First-principles data

triclinic InLiMg₃Se₄Te (P1); evGW0; theoretical band gap 3.87 eV
ZnMo2O7 (Pa-3), (100) surface; DFT (r2SCAN); ionization energy 8.66 eV
tetragonal Fe<sub>6</sub>Sb<sub>6</sub>O<sub>17</sub> (#81); r2SCAN+U; largest atomic moment 3.88 μB; magnetisation 0.00 T; lead of parallel spins over the best other order -91 meV per magnetic atom
orthorhombic W<sub>2</sub>TaAl<sub>2</sub>LiN<sub>6</sub> (#36); a fit to the RPA's screening (on r2SCAN's bands); inverse range of the screening 1.44 Å⁻¹
BaSrSc6Ta2Os6Sb2 (P4mm); DFT (r2SCAN); formation energy -0.72 eV per atom
hexagonal InN (#186); r2SCAN+rVV10; shear modulus 55 GPa; Young's modulus 145 GPa
Ba2MnTiO6 (R3m); DFT (r2SCAN); density 6.01 g/cm³; energy above competing phases -3 meV/atom; cohesive energy 5.93 eV/atom
rhombohedral HfMgGe<sub>3</sub>O<sub>9</sub> (#148), (0001) slab; DFT (r2SCAN); surface energy 0.98 J/m²
rhombohedral Ir<sub>2</sub>BaO<sub>6</sub> (#146); DFT (r2SCAN); bulk modulus 89 GPa
orthorhombic Al<sub>2</sub>GaBeGeN<sub>5</sub> (#36); DFT (r2SCAN); theoretical band gap 3.68 eV
tetragonal Pd<sub>2</sub>Zr<sub>2</sub>Hf (#129); DFT (r2SCAN); density 9.92 g/cm³; energy above competing phases 33 meV/atom; cohesive energy 5.73 eV/atom; states at Fermi level 0.57 per eV per atom
triclinic PbO<sub>2</sub> (#2); DFT (r2SCAN); formation energy -0.89 eV per atom; vs expt.: PbO2 (tetragonal, P42/mnm): formation enthalpy -276.6 kJ/mol, or -0.9556 eV/atom (293 K)
orthorhombic Mn<sub>2</sub>CaO<sub>4</sub> (#62); r2SCAN+U; theoretical band gap 1.56 eV
orthorhombic V<sub>3</sub>Ta<sub>4</sub>B<sub>4</sub>C<sub>4</sub> (#71); DFT (PBEsol); magnetic moment 0.00 μB per atom
CaO3 (Aea2); DFT (r2SCAN); magnetic moment 0.00 μB per atom
monoclinic MgP<sub>4</sub> (#14); r2SCAN+rVV10; density 2.52 g/cm³; cohesive energy 3.60 eV/atom; vs expt.: density 2.56 g/cm³ (CdP4 type, powder, directly measured density)
tetragonal Ta<sub>3</sub>Ru<sub>2</sub>O<sub>10</sub> (#136); DFT (r2SCAN) (remark: the magnetic order is undecided); magnetic moment 0.07 μB per atom
monoclinic SnGa<sub>3</sub>Pd<sub>4</sub> (#4); DFT (PBEsol); density 10.12 g/cm³; energy above competing phases 32 meV/atom; states at Fermi level 0.21 per eV per atom
ZnSn2Se5 (P-1); r2SCAN+rVV10; shear modulus 23 GPa; Young's modulus 59 GPa
antifluorite K<sub>2</sub>O; DFT (r2SCAN); shear modulus 15 GPa; Young's modulus 39 GPa
orthorhombic SiSe<sub>2</sub>; r2SCAN+rVV10 (remark: no self-trapped carrier was found); hole self-trapping energy 0.00 eV
orthorhombic GaPt<sub>4</sub>La (#65); DFT (r2SCAN); volume 18.4 Å³ per atom
triclinic AlZn<sub>2</sub>HgLiS<sub>5</sub> (#1), phosphorus incorporated on the sulfur sublattice; the study of a defect (r2SCAN+rVV10, against HSE06's band edges, with one trapped carrier's self-interaction removed); defect's formation energy in mid-gap, under the growth that favours it 1.40 eV
tetragonal AlPd<sub>4</sub>Ca (#123), (110) slab; DFT (r2SCAN); surface energy 1.41 J/m²